Li substituting for Nb in NbRh (P4/mmm) (1 in 16) was studied in PBEsol, where its density of states within about 0.4 eV of the Fermi energy equals 0.845 states/eV per atom.

A Sb_Cu^0 center in Sc4CuC2Sb (P-6m2, no. 187) (32-atom cell) was studied in r²SCAN+SOC, where its density of states within about 0.4 eV of the Fermi energy equals 0.430 states/eV per atom.

A La_Y center in MgYCu2 (Fm-3m, no. 225) (1 in 8) was studied in r2SCAN, where its density of states within about 0.4 eV of the Fermi energy equals 0.624 states/eV per atom.

A Tl_Al center in V7Al (R-3m, no. 166) (1 in 4) was studied in HISS (remark: doubtful: the cell isn't fully relaxed), where its density of states within about 0.4 eV of the Fermi energy equals 0.695 states/eV per atom.

Within HSE06, a neutral Y-on-Al antisite (12-fold site) in YMn4Al8 (I4/mmm) (26-atom cell) is found to have a density of states within about 0.4 eV of the Fermi energy of 0.347 states/eV per atom.

Within mTASK, Cu substituting for Zn in La2Rh3Zn (R-3m) (1 in 4) is found to have a density of states within about 0.4 eV of the Fermi energy of 0.428 states/eV per atom.

A Zr_Ta center in Ta2RuCo5 (Cmmm, no. 65) (1 in 8) was studied in r2SCAN, where its density of states within about 0.4 eV of the Fermi energy equals 0.962 states/eV per atom.

Within PBEsol, a Si_Ge center in Yb2SnGe2 (P4/mbm, no. 127) (1 in 12) (remark: doubtful: the average over energy may be far from the value at the Fermi level itself, and can even change the other way) is found to have a density of states within about 0.4 eV of the Fermi energy of 4.077 states/eV per atom.

Within rVV10, a Sb_Se center (site 2 of 6) in HfZr3Se6Te2 (P3m1, no. 156) (1 in 24) is found to have a density of states within about 0.4 eV of the Fermi energy of 0.250 states/eV per atom.

An Al_Ga center (next to 4 Co and 4 Fe) in FeCo3Ga4 (P4/mmm, no. 123) (6.25% Al) was studied in r²SCAN+rVV10 (remark: doubtful), where its density of states within about 0.4 eV of the Fermi energy equals 0.470 states/eV per atom, its spin polarization P close to the Fermi level equals -14.79 %, its total spin magnetic moment of the cell equals 12.09 μB and its largest single-site spin moment (m_max) equals 2.612 μB.

A Pt_Ag center in Ti2Pd3Ag (P4mm, no. 99) (1 in 4) was studied in PBEsol, where its density of states within about 0.4 eV of the Fermi energy equals 0.560 states/eV per atom.

Within PBEsol, an As_Si center in Lu5Si3 (P63/mcm, no. 193) (8.33% As) is found to have a density of states within about 0.4 eV of the Fermi energy of 0.550 states/eV per atom.

Within PBEsol, a K_Sr center (site 1 of 2) in Sr2CuO2ClBr (I4mm, no. 107) (1 in 10) is found to have a density of states within about 0.4 eV of the Fermi energy of 0.205 states/eV per atom.

A Mn_Co center in MgY2CoC (P4/mmm, no. 123) (1 in 6) was studied in rev-vdW-DF2, where its density of states within about 0.4 eV of the Fermi energy equals 0.573 states/eV per atom.

A Pd_Si center in trinickel silicide (Pm-3m, no. 221) (1 in 8) was studied in r2SCAN, where its density of states within about 0.4 eV of the Fermi energy equals 0.755 states/eV per atom, its spin polarization P close to the Fermi level equals -28.28 % and its largest single-site spin moment (m_max) equals 0.190 μB.

A 2D sheet of VSe5 was studied in r²SCAN+D3(BJ) (remark: doubtful), where its density of states within about 0.4 eV of the Fermi energy equals 0.206 states/eV per atom.

Within r²SCAN+rVV10, a Fe_Ga^0 center (next to 10 Fe and 2 Ga) in Fe5Ga3 (Cmmm, no. 65) (32-atom cell) is found to have a density of states within about 0.4 eV of the Fermi energy of 0.514 states/eV per atom, a spin polarization P close to the Fermi level of -36.49 %, a total spin magnetic moment of the cell of 54.84 μB and a largest single-site spin moment (m_max) of 2.884 μB.

A Hf_Zr center in MgSc2Zr (P4/mmm, no. 123) (1 in 8) was studied in r2SCAN, where its density of states within about 0.4 eV of the Fermi energy equals 1.004 states/eV per atom.

Pb substituting for Ta in C15 TaV2 (Fd-3m) (1 in 8) was studied in HSE06, where its density of states within about 0.4 eV of the Fermi energy equals 0.659 states/eV per atom.

Within PBEsol, fcc Fe (Fm-3m) (remark: doubtful) is found to have a density of states within about 0.4 eV of the Fermi energy of 1.624 states/eV per atom and a largest single-site spin moment (m_max) of 0.001 μB. Experimentally, it has an ordered moment of 0.7 μB (γ (fcc), for Fe, approximate, metastable γ-Fe at low temperature).

Within r²SCAN+SOC, a Vac_Nb^0 center in NbWO4 (I41md, no. 109) (36-atom cell) is found to have a density of states within about 0.4 eV of the Fermi energy of 0.304 states/eV per atom.

A neutral Y-on-Cu antisite (9-fold site) in YCu2Zn (Pnma) (32-atom cell) was studied in HSE06, where its density of states within about 0.4 eV of the Fermi energy equals 0.419 states/eV per atom.

A Pb_Tl center in TlCoF6 (R-3, no. 148) (1 in 4) was studied in r²SCAN+rVV10 (remark: doubtful: the run may have ended in a false, metastable or unconverged electronic or spin state), where its density of states within about 0.4 eV of the Fermi energy equals 0.221 states/eV per atom, its spin polarization P close to the Fermi level equals -99.98 % and its largest single-site spin moment (m_max) equals 3.079 μB.

Within HSE06, La2RhSi3 (P6/mmm, no. 191) is found to have a density of states within about 0.4 eV of the Fermi energy of 0.351 states/eV per atom.

SrPd2GaSi (P4/nmm, no. 129) was studied in r2SCAN, where its density of states within about 0.4 eV of the Fermi energy equals 0.523 states/eV per atom.

A Cd_Ta center in CrB-type tantalum monoboride (1 in 14) was studied in WC, where its density of states within about 0.4 eV of the Fermi energy equals 0.242 states/eV per atom.

A F_O center (site 1 of 3) in gamma-trititanium pentaoxide (1 in 20) was studied in GFN1-xTB (tight binding) (remark: doubtful: the average over energy may be far from the value at the Fermi level itself, and can even change the other way), where its density of states within about 0.4 eV of the Fermi energy equals 1.413 states/eV per atom.

Within HSE06, a Vac_W^0 center in Nb2WCrC2 (P4mm, no. 99) (24-atom cell) is found to have a density of states within about 0.4 eV of the Fermi energy of 0.343 states/eV per atom.

A Nb_Ti center in TiNi2Cu (Pmmn, no. 59) (1 in 8) was studied in r2SCAN, where its density of states within about 0.4 eV of the Fermi energy equals 0.520 states/eV per atom.

A Si_Ge^0 center in CaIr2SiGe (I4mm, no. 107) (25-atom cell) was studied in r2SCAN, where its density of states within about 0.4 eV of the Fermi energy equals 0.278 states/eV per atom.

A Fe_Mo center in Mo2Ga2C (P63/mmc, no. 194) (1 in 16) was studied in HSE06, where its density of states within about 0.4 eV of the Fermi energy equals 0.285 states/eV per atom, its spin polarization P close to the Fermi level equals -4.54 %, its total spin magnetic moment of the cell equals 2.225 μB and its largest single-site spin moment (m_max) equals 2.966 μB.

Within PBEsol, YNiSn (P31m, no. 157) is found to have a density of states within about 0.4 eV of the Fermi energy of 0.439 states/eV per atom.